First-principles data

- GeSb₂P₂I₂ (R3m): DFT-PBE density of electronic states g(E) within roughly 0.2 eV on either side of the Fermi level 0.579 states/eV per atom
- ordered Sn₀.₃₇₅Si₀.₆₂₅ (P4̄3m): SCAN (remark: doubtful: it includes the strain energy of another functional's geometry) enthalpy of formation 0.2 eV/atom
- HfVO₄ (I4₁md): SevenNet-0 (machine-learned potential) wavenumber of the lowest-lying optical phonon at the Brillouin zone centre (negative if imaginary) -131.7 1/cm
- ZrTaTi₂Si₄ (Cmmm), -0.75% biaxial strain parallel to (001): optB88-vdW calculated electronic band gap 0.0 eV
- rocksalt lead monoselenide, +2% biaxial strain in (001), no Poisson relaxation: PET-MAD-S 1.6 (machine-learned potential) strain energy per atom 8.854 meV per atom, mean in-plane stress σ_∥ (positive = tensile) 2.242 GPa
- ordered W₀.₅Mo₀.₅ (P4/mmm): DFT-PBE atomic volume 16 Å³ per atom
- TiSn₂PtSe₈ (C2/m): MACE-MPA-0 (machine-learned potential) enthalpy of formation -0.5 eV/atom
- ordered Sc₀.₇₅In₀.₂₅N (Pmmm), applied [100]–[010] shear of +1.5%: PET-MAD-S 1.6+D3(BJ) (machine-learned potential) strain energy per atom 1.228 meV per atom, τ 2.315 GPa
- FeNbSe₄ (P6̄m2), -1.2% biaxial strain parallel to (0001): DFT-r2SCAN calculated electronic band gap 0.0 eV
- In₇P₄As₃ (Cm), -1.2% biaxial strain parallel to (001): DFT-PBEsol distance from P to its farthest first-shell neighbor 2.550 Å, strain perpendicular to the (001) plane 0.867 %
- Sr₂RhO₂S₂ (I4/mmm): DFT-PBEsol calculated electronic band gap 0.0 eV
- AlB₂N₃ (P6̄m2), at 6 GPa: PBE+D3(BJ) atomic volume 9 Å³ per atom
- Ti₇CoSi₈ (Pm): MACE-MPA-0 (machine-learned potential) wavenumber of the lowest-lying optical phonon at the Brillouin zone centre (negative if imaginary) 92.46 1/cm
- WSSe, two-dimensional structure, isotropic in-plane strain of +0.75%: DFT-PBEsol wavenumber of the lowest-lying optical phonon at the Brillouin zone centre (negative if imaginary) 201.6 1/cm
- H12CuSnN2O6 (P-1), +1.5% biaxial strain in the (100) plane: MS2 magnetic moment 0.0 Bohr magnetons per atom
- Ga₂Se₂Te, two-dimensional structure: RPBE density of electronic states g(E) within roughly 0.2 eV on either side of the Fermi level 0.284 states/eV per atom